Within PBE, rhombohedral In<sub>4</sub>Al<sub>4</sub>P<sub>4</sub>Sb<sub>3</sub>As [R3m] ((0001) plane strained biaxially by +1%, remaining dimensions unchanged) is found to have a lowest q = 0 optical phonon frequency ν<sub>opt</sub> (minus sign if imaginary) of 48.51 cm-1.
Within rigid-ion Morse (force field), orthorhombic ordered Sn<sub>0.5</sub>Si<sub>0.5</sub>O<sub>2</sub> [Cmmm] ((001) plane strained biaxially by +3%, remaining dimensions unchanged) is found to have a lowest q = 0 optical phonon frequency ν<sub>opt</sub> (minus sign if imaginary) of -238.6 cm-1.
cubic ZnSb<sub>2</sub> [Pa-3] was studied in PBE, where its lowest q = 0 optical phonon frequency ν<sub>opt</sub> (minus sign if imaginary) equals 31.51 cm-1.
monoclinic Fe<sub>4</sub>Co<sub>2</sub>PtNi [C2/m] was studied in PET-OMat-S (machine-learned potential), where its lowest q = 0 optical phonon frequency ν<sub>opt</sub> (minus sign if imaginary) equals 100.0 cm-1.
La3RuAl2O9 [P4/mmm] was studied in MACE-MPA-0 (machine-learned potential), where its lowest q = 0 optical phonon frequency ν<sub>opt</sub> (minus sign if imaginary) equals 37.13 cm-1.
Within PET-OMat-S (machine-learned potential), tetragonal Ti<sub>2</sub>PtAu [P4/mmm] is found to have a lowest q = 0 optical phonon frequency ν<sub>opt</sub> (minus sign if imaginary) of 69.85 cm-1.
hexagonal LiAuTe [P6<sub>3</sub>/mmc] was studied in PBE+D3(BJ) (remark: doubtful: it relaxed to a cell whose proportions differ from the given one's by over 8%), where its lowest q = 0 optical phonon frequency ν<sub>opt</sub> (minus sign if imaginary) equals -82.37 cm-1.
tetragonal Cu<sub>2</sub>AlSe<sub>2</sub> [I4/mmm] was studied in PBEsol, where its lowest q = 0 optical phonon frequency ν<sub>opt</sub> (minus sign if imaginary) equals -75.18 cm-1.
WC-type NbN was studied in vdW-DF-cx, where its lowest q = 0 optical phonon frequency ν<sub>opt</sub> (minus sign if imaginary) equals 525.2 cm-1.
HfSnO4 [P-4m2] (on the lattice of HfTiO4) was studied in CHGNet 0.3.0 (machine-learned potential), where its lowest q = 0 optical phonon frequency ν<sub>opt</sub> (minus sign if imaginary) equals -112.5 cm-1.
rhombohedral InBNP [R3m] was studied in PET-OMat-S (machine-learned potential), where its lowest q = 0 optical phonon frequency ν<sub>opt</sub> (minus sign if imaginary) equals 137.6 cm-1.
tetragonal InGa<sub>2</sub>Sb<sub>3</sub> [I-4m2] ((100) biaxial strain, ε = +2.4%) was studied in PBEsol, where its lowest q = 0 optical phonon frequency ν<sub>opt</sub> (minus sign if imaginary) equals 41.72 cm-1.
Within MACE-MPA-0 (machine-learned potential), zinc-blende GaAs (shear strain of +6.75% between the [110] and [001] directions) is found to have a lowest q = 0 optical phonon frequency ν<sub>opt</sub> (minus sign if imaginary) of 242.0 cm-1.
Within PET-OMat-S+D3(BJ) (machine-learned potential), HfSSe [P2/m] (+2.25% biaxial strain in the (100) plane) is found to have a lowest q = 0 optical phonon frequency ν<sub>opt</sub> (minus sign if imaginary) of 56.53 cm-1.
Within PET-MAD-S 1.6+D3(BJ) (machine-learned potential), monoclinic Sc<sub>2</sub>GaY<sub>3</sub>N<sub>6</sub> [Cm] is found to have a lowest q = 0 optical phonon frequency ν<sub>opt</sub> (minus sign if imaginary) of 121.6 cm-1.
Li2PdI6 [I4/mmm] was studied in PET-OMat-S (machine-learned potential), where its lowest q = 0 optical phonon frequency ν<sub>opt</sub> (minus sign if imaginary) equals -161.9 cm-1.
Within PET-MAD-S 1.6 (machine-learned potential), tetragonal TaNb<sub>2</sub>Ru<sub>9</sub> [P4/mmm] is found to have a lowest q = 0 optical phonon frequency ν<sub>opt</sub> (minus sign if imaginary) of 82.03 cm-1.
α-CsSnBr<sub>3</sub> was studied in PBE, where its lowest q = 0 optical phonon frequency ν<sub>opt</sub> (minus sign if imaginary) equals -34.63 cm-1.
Within PET-OMat-S (machine-learned potential), EuIn2Si2 [P4mm] is found to have a lowest q = 0 optical phonon frequency ν<sub>opt</sub> (minus sign if imaginary) of 56.17 cm-1.
cubic WO<sub>3</sub> [Pm-3m] (-2% strain applied along the [110] axis) was studied in vdW-DF-C09, where its lowest q = 0 optical phonon frequency ν<sub>opt</sub> (minus sign if imaginary) equals -260.0 cm-1.
hexagonal RbPb<sub>2</sub>PBr<sub>2</sub> [P-6m2] ((0001) biaxial strain, ε = +2%) was studied in r2SCAN, where its lowest q = 0 optical phonon frequency ν<sub>opt</sub> (minus sign if imaginary) equals 28.25 cm-1.
Within r2SCAN, AgO [P42/mmc] (+1.6% biaxial strain in the (001) plane, other dimensions held) is found to have a lowest q = 0 optical phonon frequency ν<sub>opt</sub> (minus sign if imaginary) of 118.5 cm-1.
rhombohedral PbSn [R-3m] ((10-10) biaxial strain, ε = +3%) was studied in PBE, where its lowest q = 0 optical phonon frequency ν<sub>opt</sub> (minus sign if imaginary) equals 21.44 cm-1.
tetragonal TiNbCN [P4/mmm] was studied in PBEsol, where its lowest q = 0 optical phonon frequency ν<sub>opt</sub> (minus sign if imaginary) equals 240.4 cm-1.